Computed values

At the r²SCAN+rVV10 level, CsAlSiS4 (space group I-4, no. 82) shows a ρ_calc of 2.75 g/cm3 and a cohesive energy per atom of 4.36 eV per atom.
According to r²SCAN+rVV10, CsRh(SeO4)2 (space group P-3, no. 147) has a ρ_calc of 4.59 g/cm3, a formation energy with respect to competing phases of 3 meV atom⁻¹ and a cohesive energy per atom of 3.92 eV per atom.
According to DFT (PBEsol), MgZn7 (space group P-6m2, no. 187) has a ρ_calc of 6.81 g/cm3 and a density of states at the Fermi level of 0.26 per eV per atom.
At the DFT (r2SCAN) level, half-Heusler TiNiSi shows a ρ_calc of 5.26 g/cm3, a formation energy with respect to competing phases of 47 meV atom⁻¹ and a cohesive energy per atom of 5.49 eV per atom.
According to r²SCAN+rVV10, K2AuSb (space group Cmcm, no. 63) has a ρ_calc of 5.02 g/cm3, a formation energy with respect to competing phases of -37 meV atom⁻¹ and a cohesive energy per atom of 2.70 eV per atom.
According to r²SCAN+rVV10, tetradymite Bi2Te2S has a ρ_calc of 7.33 g/cm3, a formation energy with respect to competing phases of -11 meV atom⁻¹ and a cohesive energy per atom of 2.98 eV per atom. In the lab, it shows a density of 7.237 g/cm³ (tetradymite, natural mineral).
At the DFT (PBEsol) level, NaInSnTe4 (space group I-4) shows a ρ_calc of 4.95 g/cm3.
At the r²SCAN+D4 level, YBi2O3Cl3 (space group Pmmn, no. 59) shows a ρ_calc of 6.63 g/cm3 and a formation energy with respect to competing phases of 0 meV atom⁻¹.
According to DFT (r2SCAN), Zr3CuAl5 (space group P-3m1, no. 164) has a ρ_calc of 5.09 g/cm3, a formation energy with respect to competing phases of -10 meV atom⁻¹, a cohesive energy per atom of 4.92 eV per atom and a density of states at the Fermi level of 0.51 per eV per atom.
At the DFT (r2SCAN) level, K2TiOF4 (space group P4/mmm, no. 123) shows a ρ_calc of 2.72 g/cm3 and a cohesive energy per atom of 4.95 eV per atom.
According to DFT (r2SCAN), SnPO3F (space group Cc, no. 9) has a ρ_calc of 3.52 g/cm3, a formation energy with respect to competing phases of 29 meV atom⁻¹ and a cohesive energy per atom of 4.88 eV per atom.
At the r²SCAN+rVV10 level, Cd2SnO4 (space group Pbam) shows a ρ_calc of 7.70 g/cm3, a formation energy with respect to competing phases of -17 meV atom⁻¹ and a cohesive energy per atom of 4.12 eV per atom.
According to r²SCAN+rVV10, BiBrF2 (space group P2_1/m, no. 11) has a ρ_calc of 6.41 g/cm3, a formation energy with respect to competing phases of 91 meV atom⁻¹ and a cohesive energy per atom of 3.41 eV per atom.
At the r²SCAN+rVV10 level, H2OF3 (space group C2) shows a ρ_calc of 2.02 g/cm3, a formation energy with respect to competing phases of 8 meV atom⁻¹ and a cohesive energy per atom of 2.85 eV per atom.
At the DFT (PBE) level, TiNi2Be (space group Fm-3m) shows a ρ_calc of 6.33 g/cm3, a formation energy with respect to competing phases of 36 meV atom⁻¹, a cohesive energy per atom of 5.03 eV per atom and a density of states at the Fermi level of 0.71 per eV per atom.
At the r²SCAN+rVV10 level, CaCl2 (space group R-3m) shows a ρ_calc of 2.25 g/cm3, a formation energy with respect to competing phases of 27 meV atom⁻¹ and a cohesive energy per atom of 4.39 eV per atom. In experiments on CaCl2 (Pnnm), the cohesive energy is 1217.4 kJ/mol (298 K, standard enthalpy of atomisation). In experiments on CaCl2 (hydrophilite, Pnnm), the density is 2.15 g/cm³.